Simulation summary

PdO2 (space group Pnnm), (110) facet, outermost layer O, subsurface O and 2 Pd, from the bulk band edges by DFT-HSE06 -> ionization potential (IP) 8.89 eV
La11Y5O24 (space group C2), (110) facet, outermost layer La3O4, subsurface LaO2, from the bulk band edges by DFT-r2SCAN -> ionization potential (IP) 4.03 eV
Si2BAs (space group I-42d), (112) surface, ending in BAs over Si, from the bulk band edges by DFT-r2SCAN -> ionization potential (IP) 5.13 eV
Cu[B(OH)4]Cl (space group P4/n), (102) facet, outermost layer half a layer of H, subsurface O (out of OH), half a layer of Cu2O2H2Cl2, H (out of OH), BO, O, half a layer of H and 2 H, from the bulk band edges by DFT-r2SCAN -> ionization potential (IP) 6.46 eV
CuGaSnS4 (space group I-4), (001) facet, outermost layer half a layer of Ga, subsurface 2 S, from the bulk band edges by DFT-r2SCAN -> ionization potential (IP) 6.41 eV
LiBeP (space group P4/nmm), (100) facet, outermost layer half a layer of LiBeP, subsurface LiBeP, from the bulk band edges by DFT-r2SCAN -> ionization potential (IP) 4.55 eV
CdZnGe2As4 (space group I-4), (110) facet, outermost layer CdGeAs2, subsurface As, from the bulk band edges by DFT-HSE06 -> ionization potential (IP) 5.17 eV
CsBrF6 (space group R-3), (11-20) surface, ending in F over F and F, from the bulk band edges by DFT-r2SCAN -> ionization potential (IP) 8.33 eV